DFT results

Within rVV10, cubic PbTiO3 (Pm-3m) (starting from the Pm-3m structure) (remark: doubtful: it includes the strain energy of another functional's geometry) is found to have an E − E(I4/m) of -9.79 meV atom⁻¹.